Calculated properties

regular silicon-silicon bond near the interface of SiO₂ on Si₀.₅Ge₀.₅(001) biaxially strained to match silicon, 1.6 Å into the Si0.5Ge0.5 from interface 1, total charge 0, reaction: Si-Si + H2 → Si-H + H-Si / HISS (remark: one path at one site in one model; not checked against measurements) / reverse barrier 1.91 eV
N₂ on the fully Si–H terminated Si(110) surface, molecular adsorption, coverage 0.80 nm⁻² / r2SCAN+rVV10 / surface preparation energy (distortion to the adsorption geometry) 0.00 eV / E_def(adsorbate) 0.00 eV / interaction energy of the strained adsorbate and surface in the distortion/interaction analysis -0.08 eV / nonlocal dispersion contribution to the adsorption energy -0.06 eV / change in zero-point energy upon adsorption 0.01 eV / top harmonic vibrational wavenumber of the adsorbate 2425 cm^-1
freestanding (001)-oriented Hf₀.₅Zr₀.₅O₂ thin film 6 cation layers thick, cut from the ferroelectric orthorhombic Pca2_1 phase, polar axis c, Hf and Zr in alternate planes, 1×2 cell, with 2 × (OH⁻ added on the positive face and H⁺ added on the negative face), doped with 1 La for Hf and 1 interstitial H per 53 Å² cell, dopants in the outermost cation layer at the polarization's negative face / r2SCAN+rVV10 (remark: not checked against measurements; sensitive to the arrangement of H; the k-mesh can miss a band edge) / ionization energy (IE) of the surface toward which the polarization points 6.83 eV / ionization potential of the negatively polarized surface 5.37 eV / P+ surface electron affinity 2.63 eV / Eea (negatively polarised face) 1.17 eV / theoretical band gap Eg (counting any surface states) 4.20 eV
a-SiO₂ slab with 4.1 surface OH per nm², reaction O-H* + Ru(EtCp)(dmpd) → O-Ru(EtCp)* + Hdmpd (Ru(EtCp)(dmpd) = (2,4-dimethylpentadienyl)(ethylcyclopentadienyl)ruthenium) at a full inhibitor layer of acetic acid (bound by AcOH + OH* → C2H3O2* + H2O; 3.4 per nm²), less one molecule per cell,, 1.45 nm² supercell, gas pressure 10 Pa / transition-state theory on optB88-vdW//r2SCAN+rVV10 (remark: not checked against measurements; one patch of a glass that a learned potential made; the slab has a lower form; with estimated vibrations) / log10 of net reaction events per site per second at 150 °C, disregarding competing reactions -4.9 / log10 of net reaction events per site per second at 250 °C, disregarding competing reactions -4.2 / log10 of net reaction events per site per second at 350 °C, disregarding competing reactions -3.8